[LDA] Ru3Cu3Al2 (R-3m): net magnetization = 0.2 μB/atom
[PBEsol] rhombohedral Ru₃Co₃Ni (R3m): cell volume per atom = 12 A^3/atom
[MEAM (force field)] β-NiMn, +1% biaxial strain in the (001) plane: strain-induced change in total energy = -1.517 meV/atom, mean in-plane stress (negative in compression) = -1.588 GPa
[r2SCAN] rhombohedral SrFe₂HfO₆ (R32) (remark: doubtful): cell volume per atom = 12 A^3/atom
[PBEsol] rhombohedral ordered Ge₁.₅Si₁.₅N₄ (R3), -2.4% uniaxial strain along [0001]: electron effective mass m* = 0.39 m_0
[PBE] WReS₃Se, nanosheet (remark: doubtful): E_vac − EF = 4.4 eV
[PBEsol+D3] hexagonal MgS (magnesium monosulfide) (P6₃mc), -1% uniaxial strain along [1-100]: electron effective mass m* = 0.25 m_0
[r2SCAN] tetragonal KBiZr₂Se₆ (P4/mmm) (remark: doubtful: it includes the strain energy of another functional's geometry): enthalpy of formation = -1.0 eV atom⁻¹
[LDA] trigonal HgMn₃Te₄ (P3̄m1), spins alternating (10-10) planes: calculated band gap = 0.0 eV
[PBEsol] Ru6MoSi6 (P6/mmm) (remark: doubtful: the average over energy may be far from the value at the Fermi level itself, and can even change the other way): mean density of states in a window of roughly ±0.4 eV centred on EF = 0.668 states/eV per atom
[PBE+D3(BJ)] rhombohedral ordered In₀.₅Ga₀.₅Se (R3m): orientationally averaged effective hole mass (harmonic average) = 0.129 m_0, Hill shear modulus = 17.73 GPa, polycrystalline Young's modulus (Hill) = 44.30 GPa, stiffness matrix element C11 = 76.81 GPa, stiffness matrix element C12 = 22.40 GPa
[LDA] GeSc2TeS3 (Imm2), +3.6% biaxial strain in the (001) plane: strain-induced change in total energy = 25.23 meV/atom, mean in-plane stress (negative in compression) = 5.162 GPa
[PET-OMAD-S (machine-learned potential)] rhombohedral ScAlIn₂O₆ (R3), -3% uniaxial strain along [0001]: strain-induced change in total energy = 5.720 meV/atom, axial stress under uniaxial loading (tensile positive) = -5.315 GPa
[PBEsol] trigonal ordered Cd₀.₅Zn₀.₅S (P3m1): low-frequency dielectric constant = 9
[GLLB-SC] trigonal ordered Ga₀.₅Al₀.₅N (P3m1): orientationally averaged effective hole mass (harmonic average) = 0.718 m_0
[PBEsol] rhombohedral In₂GaAlSe₆ (R3): cell volume per atom = 23 A^3/atom
[PBEsol] orthorhombic Ga₂S₂Se (Imm2), +2.4% biaxial strain in the (100) plane: cell volume per atom = 23 A^3/atom
[rSCAN] trigonal NiCuAl₃ (P3m1), at 10 GPa: mean density of states in a window of roughly ±0.2 eV centred on EF = 0.180 states/eV per atom
[r2SCAN+rVV10] trigonal ScInCS (P3m1) (remark: doubtful): orientationally averaged effective hole mass (harmonic average) = 0.354 m_0
[LDA] SnSi3 (P3m1): cell volume per atom = 23 A^3/atom
[r2SCAN+rVV10+SOC] orthorhombic Ga₂AlN₃ (Imm2), +2% uniaxial strain along [010]: cell volume per atom = 11 A^3/atom
[revPBE] tetragonal ZnO (zinc monoxide) (P4₂/mnm), -0.75% uniaxial strain along [100]: calculated band gap = 0.9 eV [experiment: unstrained ZnO (P63mc): band gap 3.2 eV (bulk)]
[PBEsol] orthorhombic ordered In₀.₅Al₀.₅N (Pmn2₁): min. optical phonon freq. at Γ (imag. as negative) = 99.84 cm-1
[PBEsol] cubic MoIrSi (F4̄3m): ρ = 10.74 g/cc, average distance from each atom to its closest neighbor = 2.514 Å, lattice parameter a = 5.805 Å, mean distance d_avg of the 8 nearest atoms from the Ir site = 2.514 Å
[PBE] tetragonal SnSb (tin antimonide) (P4/mmm): min. optical phonon freq. at Γ (imag. as negative) = 21.32 cm-1
[r2SCAN] monoclinic Ti₅C₂N₃ (C2/m): cell volume per atom = 10 A^3/atom
[PET-OMAD-S (machine-learned potential)] In3Al3PAs5 (P3m1): stiffness matrix element C44 = 25.27 GPa, Poisson's ratio (Voigt–Reuss–Hill average) = 0.296, empirically estimated Vickers hardness = 4.381 GPa, speed of sound (longitudinal, polycrystalline) = 4.670 km s⁻¹, polycrystalline transverse sound velocity = 2.513 km s⁻¹, Debye temperature (elastic) = 285.6 K
[LAK] α-Sn (Fd-3m), -1% biaxial strain in the (001) plane: mean density of states in a window of roughly ±0.2 eV centred on EF = 0.032 states/eV per atom, strain-induced change in total energy = 1.437 meV/atom, mean in-plane stress (negative in compression) = -0.631 GPa
[PBEsol] trigonal TiTaNbC₃ (P3̄m1), P-3m1 order with 0% unlike pairs: mean density of states in a window of roughly ±0.4 eV centred on EF = 0.306 states/eV per atom, relative energy vs. P3m1 ordering = 10.54 meV/atom
[PBE+U] orthorhombic BaAgNi₂F₇ (Imma): net magnetization = 0.0 μB/atom
[PBEsol] trigonal Ta₂NbTiN₄ (P3m1), +0.5% biaxial strain in the (0001) plane: mean density of states in a window of roughly ±0.4 eV centred on EF = 0.311 states/eV per atom, strain-induced change in total energy = 1.215 meV/atom, mean in-plane stress (negative in compression) = 3.661 GPa
[PBEsol] orthorhombic ZnGaAlO₄ (Imma), +2.4% biaxial strain in the (001) plane, other dimensions held (remark: doubtful): orientationally averaged effective hole mass (harmonic average) = 1.528 m_0